Calculated properties

With r2SCAN, we obtain for Ni₂CeP₂ in I4/mmm a Ce 5d electron count per atom (filled states) of 2.5, a Ce 4f electron count per atom (filled states) of 1.1, an occupied Ce 4f band center relative to the Fermi level of -0.58 eV, a Ni 3d electron count per atom (filled states) of 8.9, an occupied Ni 3d band center relative to the Fermi level of -2.38 eV and a P 3p electron count per atom (filled states) of 3.6. Calculations on C₂₄H₃₂CuN₈O₄S₂ in P1̄ with r2SCAN+rVV10 yield a magnetization M of 0.01 μ_B/atom. Calculations on Sn₁₅La₄Ca in P4/mmm with r2SCAN yield an interband ε_2 averaged over 800–2500 nm of 50. Calculations on AgNi₆Cr in P4/mmm with r2SCAN yield an E_form of 0.15 eV atom⁻¹.